DFT results

Hafnium-site cerium in Th3P4-type hafnium(IV) nitride (in equilibrium with the phases into which the crystal would decompose) was studied in r2SCAN with HSE06 band edges, where its defect formation energy at mid-gap equals 2.24 eV.
the (001) YPdGa surface (Pnma, #62) (Y termination above Pd) was studied in r2SCAN meta-GGA, where its vacuum work function equals 3.14 eV.
the (101) NiPt4 surface (I4/m, #87) (Ni termination above Pt) was studied in r2SCAN meta-GGA, where its vacuum work function equals 4.86 eV.
A small electron polaron in β-zinc oxalate was studied in r2SCAN meta-GGA, where its self-trapping energy EST equals 1.29 eV, its trap level below the conduction band edge equals 2.71 eV and its lattice deformation energy equals 1.42 eV.